Computed values

When SrPdRhO6 (P312, trigonal) is calculated with r2SCAN meta-GGA, the VB1–VB2 splitting in the spin channel of the VBM is 0.14 eV.

We ran r²SCAN+U on Li4NiFeO6 (C2, monoclinic) and found that its VB1–VB2 splitting in the spin channel of the VBM is 0.46 eV.

We ran r²SCAN+rVV10 on CuC10N4H4S4Cl2 (P-1, triclinic) and found that its VB1–VB2 splitting in the spin channel of the VBM is 0.09 eV.

When SrGeRuO5 (C2/c, monoclinic) is calculated with r2SCAN meta-GGA, the VB1–VB2 splitting in the spin channel of the VBM is 0.00 eV.

We ran r²SCAN+U on PbCd2Ni6Te3O18 (P63/m) and found that its VB1–VB2 splitting in the spin channel of the VBM is 0.00 eV.

We ran r²SCAN+rVV10 on CsAgMnSe2 (I-4m2) and found that its VB1–VB2 splitting in the spin channel of the VBM is 0.00 eV.

When PtInF6 (P-1, triclinic) is calculated with r2SCAN meta-GGA, the VB1–VB2 splitting in the spin channel of the VBM is 0.84 eV.

When AgCrP2O7 (P21/c) is calculated with r²SCAN+U, the VB1–VB2 splitting in the spin channel of the VBM is 0.00 eV.

We ran r²SCAN+rVV10 on CeAgH2Br8 (P-1, triclinic) and found that its VB1–VB2 splitting in the spin channel of the VBM is 0.01 eV.

When Li2MnI4 (I-42m) is calculated with r²SCAN+U+rVV10, the VB1–VB2 splitting in the spin channel of the VBM is 0.12 eV.

When Cs2NpSe2Br2 (I4/mmm) is calculated with r²SCAN+rVV10, the VB1–VB2 splitting in the spin channel of the VBM is 0.42 eV.

When Cs4P3 (Cmcm, orthorhombic) is calculated with r²SCAN+rVV10, the VB1–VB2 splitting in the spin channel of the VBM is 0.56 eV.

When TlCeMgBr6 (P-31c, trigonal) is calculated with r²SCAN+U, the VB1–VB2 splitting in the spin channel of the VBM is 0.00 eV and the energy offset to the valence-band maximum of the other spin channel is 0.77 eV.

We ran r2SCAN meta-GGA on Rb3Pt2O4 (Cmcm, orthorhombic) and found that its VB1–VB2 splitting in the spin channel of the VBM is 0.00 eV.

When Ba2InRuO6 (P-3m1, trigonal) is calculated with r2SCAN meta-GGA, the VB1–VB2 splitting in the spin channel of the VBM is 0.10 eV.

We ran r2SCAN meta-GGA on BePuO4(OH) (C2/c) and found that its VB1–VB2 splitting in the spin channel of the VBM is 0.11 eV.

We ran r2SCAN meta-GGA on BiGaRuO6 (P42nm, tetragonal) and found that its VB1–VB2 splitting in the spin channel of the VBM is 0.16 eV.

We ran r²SCAN+U on Nd2ZnMnO6 (C2/m, monoclinic) and found that its VB1–VB2 splitting in the spin channel of the VBM is 0.05 eV.

We ran r²SCAN+rVV10 on Rb3Ce2PuTe6 (C2/m, monoclinic) and found that its VB1–VB2 splitting in the spin channel of the VBM is 0.00 eV and its energy offset to the valence-band maximum of the other spin channel is 0.37 eV.

When C24H22CuN4O8 (P-1, triclinic) is calculated with r²SCAN+rVV10, the VB1–VB2 splitting in the spin channel of the VBM is 0.37 eV and the energy offset to the valence-band maximum of the other spin channel is 0.38 eV.

We ran r²SCAN+U+rVV10 on NaFeBr4 (P-42c, tetragonal) and found that its VB1–VB2 splitting in the spin channel of the VBM is 0.00 eV.

We ran r²SCAN+U+rVV10 on TlMnNpCl6 (P-31c) and found that its VB1–VB2 splitting in the spin channel of the VBM is 0.00 eV and its energy offset to the valence-band maximum of the other spin channel is 1.44 eV.

When Ca2LaUO6 (Pc, monoclinic) is calculated with r²SCAN+U, the VB1–VB2 splitting in the spin channel of the VBM is 0.00 eV and the energy offset to the valence-band maximum of the other spin channel is 1.38 eV.

We ran r²SCAN+rVV10 on Rb3La2CeS6 (C2/m, monoclinic) and found that its VB1–VB2 splitting in the spin channel of the VBM is 2.04 eV and its energy offset to the valence-band maximum of the other spin channel is 2.02 eV.